Simulation summary

The etch step (*O)SiF3 + H(g) → *OH + SiF3(g) (H• breaking the last Si-O back bond, from the O side; once the site has reacted with 2 HF) on α-cristobalite SiO$_{2}$(101) surface with a coverage of 4.9 F/nm² (1.63 nm² surface cell) was studied in r²SCAN+rVV10, where its computed gap of the thin slab with its surface states (before the step) equals 6.90 eV, its computed gap of the thin slab with its surface states (at the transition state) equals 2.45 eV and its computed gap of the thin slab with its surface states (after the step, with any gaseous product gone) equals 6.86 eV.
Within HSE06-D3(BJ)//r²SCAN+rVV10, the etch step (*Si)GeH2(OH) → *Si(OH) + GeH2(g) (GeH2 leaving) on slab of Si(111) whose top-layer atoms are each capped with one H (1.15 nm² surface cell) (remark: its k-points omit Γ, so the gap may be too wide; the saddle covers only part of the step) is found to have a computed gap of the thin slab with its surface states (at the transition state) of 1.83 eV.